First-principles data

formula; case; theory; remark; result
alpha-cristobalite SiO₂ (101) surface, single silanol coverage 4.9 /nm²; reaction O-H* + SiMe3Cl → O-SiMe3* + HCl (first ligand exchange), cell cross-section 1.63 nm² parallel to the surface; transition-state theory on ωB97M-V//r2SCAN+rVV10 with a CCSD(T) cluster correction; r2SCAN+rVV10 missed its lab check on barriers; "decadic logarithm of the rate per available site in 1/s, from the gas phase over the barrier, at 1 Torr and 100 °C -8.2; decadic logarithm of the rate per available site in 1/s, from the gas phase over the barrier, at 1 Torr and 200 °C -6.5; decadic logarithm of the rate per available site in 1/s, from the gas phase over the barrier, at 1 Torr and 300 °C -5.3; decadic logarithm of the rate per available site in 1/s, from the gas phase over the barrier, at 1 Torr and 400 °C -4.4; base-10 logarithm of the rate constant (s⁻¹) at 100 °C, with the adsorbed state as the initial state -3.6; base-10 logarithm of the rate constant (s⁻¹) at 200 °C, with the adsorbed state as the initial state -0.4"
Si(100)-(2×1) surface with every surface dimer terminated by one H per atom; "etch step (*O)(*Si)(*SiH)SiF + HF(g) → (*O)(*SiH)SiF2 + *SiH (HF breaking the Si-Si back bond; O inserted in one of its back bonds), simulation cell with a 1.18 nm² cross-section parallel to the surface"; transition-state theory on ωB97M-V//r2SCAN+rVV10; r2SCAN+rVV10 missed its lab check on barriers; "log10 of the rate in s⁻¹ at which a free site reacts over the barrier with the gas at 1 Torr, 25 °C -19.9; log10 of the rate in s⁻¹ at which a free site reacts over the barrier with the gas at 1 Torr, 250 °C -10.0; log10 of the rate in s⁻¹ at which a free site reacts over the barrier with the gas at 1 Torr, 600 °C -4.7; base-10 logarithm of the forward rate constant in s⁻¹ at 25 °C, with the adsorbed state as the initial state -16.2; base-10 logarithm of the forward rate constant in s⁻¹ at 250 °C, with the adsorbed state as the initial state -3.9; base-10 logarithm of the forward rate constant in s⁻¹ at 600 °C, with the adsorbed state as the initial state 2.7"
adsorbate-free Si(001)-(2×1); "reaction C2H4(g) → C2H4* (addition to dangling bonds; one C atom bonds to each site) at the two atoms of one dimer (bare Ge and bare Ge), cell cross-section 2.36 nm² parallel to the surface"; transition-state theory on rev-vdW-DF2//r2SCAN+rVV10; r2SCAN+rVV10 missed its lab check on barriers; "decadic logarithm of the rate per available site in 1/s, from the gas phase over the barrier, at 1 Torr and 400 °C 3.9; decadic logarithm of the rate per available site in 1/s, from the gas phase over the barrier, at 1 Torr and 600 °C 3.4; decadic logarithm of the rate per available site in 1/s, from the gas phase over the barrier, at 1 Torr and 800 °C 3.2; decadic logarithm of the rate per available site in 1/s, from the gas phase over the barrier, at 1 Torr and 1000 °C 3.0; base-10 logarithm of the rate constant (s⁻¹) at 400 °C, with the adsorbed state as the initial state 10.0; base-10 logarithm of the rate constant (s⁻¹) at 600 °C, with the adsorbed state as the initial state 10.5"
(0001)-oriented β-Si₃N₄ covered by OH and NH species at respective areal densities of 6.0 and 6.0 per nm²; etch step (*N)2(*NH)SiF + HF(g) → (*N)2SiF2···*NH2 (HF adding across the Si-N back bond (to *NH), with a neighbouring group of the surface as the proton's relay), computational cell spanning 1.50 nm² in the surface plane; transition-state theory on RPBE//r2SCAN+rVV10; "r2SCAN+rVV10 missed its lab check on barriers; the surface is metastable, as it has a lower form"; "log base 10 of the number of barrier crossings per second per open site from the gas at 25 °C and 1 Torr -17.2; log base 10 of the number of barrier crossings per second per open site from the gas at 250 °C and 1 Torr -9.0; log base 10 of the number of barrier crossings per second per open site from the gas at 600 °C and 1 Torr -4.6; log10 of the forward rate constant (s⁻¹) at 25 °C, starting from the adsorbed reactant -10.7; log10 of the forward rate constant (s⁻¹) at 250 °C, starting from the adsorbed reactant -1.0"
diamond(111), with one H on each top C atom; etch step (*C)3CH + H2O(g) → (*C)3C(OH) + H2(g) (H2O replacing H), simulation cell with a 0.88 nm² cross-section parallel to the surface; transition-state theory on r2SCAN+rVV10; this method missed its lab check on barriers; "log10 of the rate in s⁻¹ at which a free site reacts over the barrier with the gas at 1 Torr, 25 °C -58.7; log10 of the rate in s⁻¹ at which a free site reacts over the barrier with the gas at 1 Torr, 250 °C -31.5; log10 of the rate in s⁻¹ at which a free site reacts over the barrier with the gas at 1 Torr, 600 °C -16.7; base-10 logarithm of the forward rate constant in s⁻¹ at 25 °C, with the adsorbed state as the initial state -52.3"
clean Ge(001)-(2×1) under −1.5% biaxial strain; "reaction SiHCl3(g) → SiHCl2* + Cl* (dissociative adsorption; the two halves go to the two atoms of one dimer) at whichever two nearby dimer atoms give the lowest path (bare Ge and bare Ge), cell cross-section 2.48 nm² parallel to the surface"; transition-state theory on rev-vdW-DF2//r2SCAN+rVV10; r2SCAN+rVV10 missed its lab check on barriers; "decadic logarithm of the rate per available site in 1/s, from the gas phase over the barrier, at 1 Torr and 300 °C -0.3; decadic logarithm of the rate per available site in 1/s, from the gas phase over the barrier, at 1 Torr and 400 °C -0.1; decadic logarithm of the rate per available site in 1/s, from the gas phase over the barrier, at 1 Torr and 500 °C 0.0; base-10 logarithm of the rate constant (s⁻¹) at 300 °C, with the adsorbed state as the initial state 8.2; base-10 logarithm of the rate constant (s⁻¹) at 400 °C, with the adsorbed state as the initial state 8.7; base-10 logarithm of the rate constant (s⁻¹) at 500 °C, with the adsorbed state as the initial state 9.1"
hydroxylated m-HfO₂(1̄11) with 2.3 terminal and 2.3 bridging OH groups per nm²; "reaction O-Hf(C5H5)(NMe2)2* + H2O → O-Hf(C5H5)(NMe2)(OH)* + HNMe2 (co-reactant's ligand exchange; following O-H* + HfCp(NMe2)3 → O-Hf(C5H5)(NMe2)2* + HNMe2; the grafted Hf is bonded to two O of the surface), cell cross-section 1.31 nm² parallel to the surface"; transition-state theory on HSE06-D3(BJ)//r2SCAN+rVV10; "r2SCAN+rVV10 missed its lab check on barriers; a higher saddle may lie on the way; the barrier may be largely the molecule's release from another site"; "decadic logarithm of the rate per available site in 1/s, from the gas phase over the barrier, at 1 Torr and 300 °C -6.4; decadic logarithm of the rate per available site in 1/s, from the gas phase over the barrier, at 1 Torr and 400 °C -5.2; base-10 logarithm of the rate constant (s⁻¹) at 100 °C, with the adsorbed state as the initial state -15.1; base-10 logarithm of the rate constant (s⁻¹) at 200 °C, with the adsorbed state as the initial state -9.2; base-10 logarithm of the rate constant (s⁻¹) at 300 °C, with the adsorbed state as the initial state -5.4; base-10 logarithm of the rate constant (s⁻¹) at 400 °C, with the adsorbed state as the initial state -2.7"
hydroxylated α-Al2O3(0001), with 15.3 bridging OH per nm²; "reaction O-HfCl3* + H2O → O-HfCl2(OH)* + HCl (co-reactant's ligand exchange; following O-H* + HfCl4 → O-HfCl3* + HCl; the grafted Hf is bonded to one O and two OH of the surface), 1.37 nm² cell"; transition-state theory on ωB97M-V//r2SCAN+rVV10; "r2SCAN+rVV10 missed its lab check on barriers; the products lie above the transition state"; "decadic logarithm of the rate per available site in 1/s, from the gas phase over the barrier, at 1 Torr and 100 °C 4.0; decadic logarithm of the rate per available site in 1/s, from the gas phase over the barrier, at 1 Torr and 200 °C 3.8; decadic logarithm of the rate per available site in 1/s, from the gas phase over the barrier, at 1 Torr and 300 °C 3.7; decadic logarithm of the rate per available site in 1/s, from the gas phase over the barrier, at 1 Torr and 400 °C 3.7; base-10 logarithm of the rate constant (s⁻¹) at 100 °C, with the adsorbed state as the initial state 5.3; base-10 logarithm of the rate constant (s⁻¹) at 200 °C, with the adsorbed state as the initial state 7.0"
a-Si₂N₂O with coverages of 1.7 nm⁻² for NH₂, 3.4 nm⁻² for OH and 3.4 nm⁻² for NH; "etch step (*NH)(*O)SiF2 + HCl(g) → (*O)SiClF2···*NH2 (HCl adding across the Si-N back bond; once the site has reacted with 1 HF), initial-state bond distances at the Si site: 1.58 and 1.60 Å to F, 1.62 Å to O, 1.68 Å to N, surface cell of 1.18 nm²"; transition-state theory on RPBE//r2SCAN+rVV10; "r2SCAN+rVV10 missed its lab check on barriers; a higher saddle may lie on the way; a lower path may exist; its edge-sharing tetrahedra may be unusually reactive; one patch of a glass that a learned potential made; one site of one small amorphous model; other bonds change too; the saddle covers only a later part of the step; the surface is metastable, as it has a lower form"; "log base 10 of the number of barrier crossings per second per open site from the gas at 25 °C and 1 Torr -7.6; log base 10 of the number of barrier crossings per second per open site from the gas at 250 °C and 1 Torr -3.5; log base 10 of the number of barrier crossings per second per open site from the gas at 600 °C and 1 Torr -1.3; base-10 logarithm of the rate constant k (s⁻¹) for crossing the activation barrier from the initial state of the reaction path at 25 °C 0.4"